{"formula": "Si2V", "sg": "P6222, No. 180", "case": "Br in an interstitial position (Br_i), Br takes a site of Si and pushes that atom out, under 1 bar of Br2, if no compound forms", "xc": "RPBE on rescaled r²SCAN geometries", "remark": "not checked against measurements; the lowest interstitial has a host atom off its site, which may take a high barrier to reach; in the undisturbed crystal it would dissolve less, bind to vacancies much more strongly and perhaps move faster", "log₁₀ solubility of Br (Br/host atomic ratio) at 100 °C": -111.9, "log₁₀ solubility of Br (Br/host atomic ratio) at 400 °C": -64.1, "log₁₀ solubility of Br (Br/host atomic ratio) at 800 °C": -41.9}
{"formula": "RhSi", "sg": "Pnma, No. 62", "case": "Br in an interstitial position (Br_i), Br takes a site of Si and pushes that atom out, under 1 bar of Br2, if no compound forms", "xc": "r²SCAN+rVV10 on rescaled r²SCAN geometries", "remark": "not checked against measurements; the lowest interstitial has a host atom off its site, which may take a high barrier to reach; the small cell strains the interstitial, raising its energy", "log₁₀ solubility of Br (Br/host atomic ratio) at 100 °C": -79.1, "log₁₀ solubility of Br (Br/host atomic ratio) at 400 °C": -45.9, "log₁₀ solubility of Br (Br/host atomic ratio) at 800 °C": -30.4}
{"formula": "CoSi", "sg": "P213, No. 198", "case": "Br in an interstitial position (Br_i), under 1 bar each of HBr and H2, if no compound forms", "xc": "RPBE on rescaled r²SCAN geometries", "remark": "not checked against measurements; the small cell strains the interstitial, raising its energy", "log₁₀ solubility of Br (Br/host atomic ratio) at 100 °C": -150.7, "log₁₀ solubility of Br (Br/host atomic ratio) at 400 °C": -85.9, "log₁₀ solubility of Br (Br/host atomic ratio) at 800 °C": -55.8}